Computed values

Within r²SCAN+rVV10 shifted to the HSE06 gap, BaAsN (P-6m2) is found to have a calculated optical absorption onset relative to E<sub>g</sub> of 0.40 eV, a photon energy at which the direct absorption coefficient reaches 10 μm⁻¹ of 1.07 eV, a direct absorption coefficient at 589 nm of 45 per μm and a theoretical maximum power conversion efficiency of a 0.5 μm thick solar cell from direct absorption of 7.8 %. Within r²SCAN+rVV10 shifted to the HSE06 gap, CsY<sub>2</sub>InS<sub>4</sub> (P-6m2) is found to have a calculated optical absorption onset relative to E<sub>g</sub> of 0.67 eV, a photon energy at which the direct absorption coefficient reaches 10 μm⁻¹ of 3.24 eV, a direct absorption coefficient at 589 nm of 0.00 per μm and a theoretical maximum power conversion efficiency of a 0.5 μm thick solar cell from direct absorption of 4.3 %.